Simulation summary

Q: What does DFT (r2SCAN) give for an O vacancy with added 2 H near the interface of Al2O3 on Ga-terminated GaAs(001) (0.1 Å into the amorphous Al2O3 from interface 1, the upper cation-terminated (001) face of GaAs against Al2O3) (remark: one site in one model; the passivant doesn't stay bonded at the defect; includes a wider rearrangement of the stack; the same calculation in HSE06 missed its lab check)?
A: The E_t − E_v (+4/+2), GaAs is 0.06 eV.